Calculated properties

| Compound | Case | Theory | Remark | Result |
|---|---|---|---|---|
| 4-formula-unit SrTiO3 perovskite supercell with 1 Ba substituted for Sr | (110) film at -2% biaxial strain, space group Pmm2, pseudocubic axes a ≤ b | PBEsol on r²SCAN+rVV10 geometries | not checked against measurements; for one orientation of the dopants; its symmetry isn't settled | mean Born effective charge of Ba along a 2.78 e; mean Born effective charge of Ba along b 2.78 e; mean Born effective charge of Ba along c 2.74 e; mean Born effective charge of Sr along a 2.58 e; mean Born effective charge of Sr along b 2.58 e; mean Born effective charge of Sr along c 2.57 e |
| BaTiO3 perovskite | (001) film, -1% biaxial epitaxial strain, Cm phase, apc ≤ bpc | PBEsol on r²SCAN+rVV10 geometries | not checked against measurements; functionals give different space groups | mean Born effective charge of Ba along a 2.77 e; mean Born effective charge of Ba along b 2.77 e; mean Born effective charge of Ba along c 2.85 e; mean Born effective charge of Ti along a 6.63 e; mean Born effective charge of Ti along b 6.64 e; mean Born effective charge of Ti along c 5.62 e |
| Ruddlesden-Popper form of Ba2TiO4 | I4/mmm phase under -2% (001) epitaxial strain, Ruddlesden-Popper aristotype axes chosen so that a ≤ b | PBEsol on r²SCAN+rVV10 geometries | not checked against measurements | mean Born effective charge of Ba along a 2.74 e; mean Born effective charge of Ba along b 2.74 e; mean Born effective charge of Ba along c 2.82 e; mean Born effective charge of Ti along a 6.97 e; mean Born effective charge of Ti along b 6.97 e; mean Born effective charge of Ti along c 4.77 e |
| BaZrO3 perovskite | epitaxial (111) film, +2% in-plane biaxial strain, R-3c symmetry, axes apc ≤ bpc ≤ cpc | PBEsol on r²SCAN+rVV10 geometries | not checked against measurements | mean Born effective charge of Ba along a 2.73 e; mean Born effective charge of Ba along b 2.73 e; mean Born effective charge of Ba along c 2.73 e; mean Born effective charge of Zr along a 6.12 e; mean Born effective charge of Zr along b 6.11 e; mean Born effective charge of Zr along c 6.11 e |